DFT results

When Ni2V4O9 (Cc) is calculated with r2SCAN, the density is 5.31 g/cm³, the energy above competing phases is 27 meV/atom and the cohesive energy is 5.83 eV/atom.